Crystal & Symmetry & System & Method & Remark & Result \\
\hline
K$_{5}$Sr$_{2}$P$_{3}$ & I4/mmm, No. 139 & - & r²SCAN & - & volume 33.6 Å³ per atom \\
Pb$_{2}$SnSeTe$_{2}$ (100) surface & Imm2, No. 44 & 6.7 Å thin film & HSE06 & doubtful: the step to a band edge, which was taken from another method's bands, may not hold here & ionization potential 4.43 eV \\
ScGaO3 & R3c & - & PBEsol & - & volume 10.6 Å³ per atom \\
NbW$_{2}$Mo$_{2}$ & Fmmm, No. 69 & - & PBEsol & - & lattice constant a 3.163 Å; lattice constant b 4.481 Å; lattice constant c 22.35 Å; density 13.68 g/cm³; mean distance to the nearest neighbour 2.715 Å; shortest distance between two atoms 2.708 Å \\